HgAsBr (space group P21/m) by r2SCAN+rVV10 shifted to the HSE06 gap => calculated energy difference ΔE (absorption onset minus band gap) 0.21 eV, absorption threshold for vertical transitions at α = 10 μm⁻¹ 2.89 eV, direct contribution to the absorption coefficient at 589 nm 1.7 per μm, limiting efficiency of a 0.5-micrometre-thick solar cell based on the direct absorption spectrum 18.6 %